Calculated properties

r2SCAN meta-GGA gives a Zn atom (neighbours O at 1.88, 1.90 and 1.93 Å; nearest metal Zn at 2.95 Å; 2.45 Å from the defect) at an O vacancy (charge +2; the missing O was bonded to 4 Zn; nearest metals Zn at 1.9 Å, Zn at 2.1 Å, Zn at 2.4 Å, Zn at 2.9 Å and Zn at 2.9 Å) in non-crystalline In-Zn oxide of metal composition In:Zn = 1:3 (remark: not checked against measurements; a learned potential made the glass; without the cell's charged background, about 0.2 eV higher per unit of positive charge; with the core hole its sign may differ) an initial-state Zn 1s binding-energy shift (relative to its element's mean in the defect-free film) of 0.70 eV and an initial-state Zn 1s binding-energy shift (relative to the same atom without the defect) of 0.85 eV.